formula, case, theory, remark, C_Q (e²qQ/h) of ⁶⁷Zn [MHz]
amorphous ternary oxide containing gallium and zinc in a mole ratio of 1 to 5, "Zn atom (bonded to 4 O at 1.93 to 2.08 Å), defect-free, quenched sample 7", r2SCAN with semicore states, such values missed their lab check; a learned potential made the glass, 30.1